Calculated properties

compound  symmetry  system  theory  remark  IP [eV]
HfZr2S3Se3  R3, no. 146  isolated sheet, 1 monolayer  r2SCAN+rVV10  doubtful  6.21
LiMgCl2Br (010)  P21/m, no. 11  11.3 Å thick film  WC  -  7.04
SnInS2Br  P21/m, no. 11  isolated sheet, 1 monolayer  MS0  -  6.37
In4GaAs5 (100)  I-4, no. 82  14.2 Å thick film  MS0  -  4.71
GaAl4PSb4  Imm2  (100) surface, 6.4 Å film  TASK  -  5.27
hexagonal LiIO3 (10-10)  -  4.7 Å thick film  HSE06@PBE  -  7.36
SrV3O8  C2/m  (110) surface, 14.0 Å film  SOGGA  -  4.72
Fr2PoCl4Br2 (101)  I4/mmm, no. 139  12.4 Å thick film  MS1  -  6.45
AgPSe (100)  Pnma, no. 62  6.1 Å thick film  HISS+SOC  -  4.91
Al4P3As  P3m1  (11-20) surface, 9.7 Å film  DFT-LDA  -  5.81
CuBSSe (010)  Cc, no. 9  7.2 Å thick film  BEEF-vdW  -  5.36
Pt4S3Se5  -  isolated sheet  hybrid DFT (HSE06)  doubtful  6.25
MgHg2Se3  Imm2  (100) surface, 6.5 Å film  EV93  -  5.24
YAuSi (11-20)  P63mc, no. 186  4.3 Å thick film  MVS  -  4.40
KLiCu2Br4  I222  (001) surface, 8.3 Å film  DFT (r2SCAN)  -  5.49
Zr3S5Te  P31m, no. 157  isolated sheet, 2 monolayers  MGGAC  -  6.64
SrTe3 (100)  P-421m, no. 113  7.8 Å thick film  DFT-LDA  -  5.42
chalcopyrite AgGaS2 (110)  I-42d, no. 122  12.0 Å thick film  DFT-LDA  -  6.17
In3AlO6 (11-20)  P-6m2, no. 187  5.1 Å thick film  DFT-LDA  -  6.22
16H polytype of CdI2  P63mc, no. 186  isolated sheet, 1 monolayer  HSE12s  -  7.08
Hf2Sn3S9Se  Cm, no. 8  isolated sheet, 1 monolayer  HSE06+D3(BJ)  -  6.93
Mg2VI6  C2/m  sheet, 1 layer  EV93  -  4.56
Ba3Se2Po  P-3m1  (10-10) surface, 4.1 Å film  DFT (PBEsol)  -  3.50
Sr2Sc2O5 (010)  C2/m, no. 12  8.2 Å thick film  hybrid DFT (HSE06)  -  5.20